Computed values

Hg2S3SeZn2 in Cm, No. 8 / Stillinger-Weber (force field) / shear modulus (VRH average): 26.16 GPa / polycrystalline Young's modulus (Hill): 69.99 GPa / Voigt-Reuss-Hill Poisson ratio ν_VRH: 0.337 / longitudinal sound velocity v_l (polycrystalline): 4.106 km/s / v_t (polycrystal): 2.034 km/s / θ_D from the mean sound velocity: 238.3 K
AgCu6 in Immm, No. 71 / PET-OMat-S (machine-learned potential) / shear modulus (VRH average): 38.23 GPa / polycrystalline Young's modulus (Hill): 104.5 GPa / Voigt-Reuss-Hill Poisson ratio ν_VRH: 0.366 / longitudinal sound velocity v_l (polycrystalline): 4.453 km/s / v_t (polycrystal): 2.045 km/s / θ_D from the mean sound velocity: 294.1 K
AsCr2PS8 in Cm, No. 8 / rVV10 / shear modulus (VRH average): 19.20 GPa / polycrystalline Young's modulus (Hill): 48.49 GPa / Γ-point frequency of the computational cell's topmost phonon branch: 545.5 1/cm / largest local magnetic moment (spin contribution): 2.684 μB / energy of mixing ΔE_mix (reference states: CrPS4 and CrAsS4, both in space group C2/m): 3.581 meV per atom / Voigt-Reuss-Hill Poisson ratio ν_VRH: 0.263
Ag3Au8Ga2 in Cmmm, No. 65 / PET-OMat-S (machine-learned potential) / shear modulus (VRH average): 20.26 GPa / polycrystalline Young's modulus (Hill): 56.67 GPa / Voigt-Reuss-Hill Poisson ratio ν_VRH: 0.399 / longitudinal sound velocity v_l (polycrystalline): 2.987 km/s / v_t (polycrystal): 1.227 km/s / θ_D from the mean sound velocity: 154.0 K